V₂CrTa₃C₆ (vanadium chromium tantalum carbide) in P-6, no. 174 was studied in LDA, where its formation energy per atom equals 0.02 eV/atom.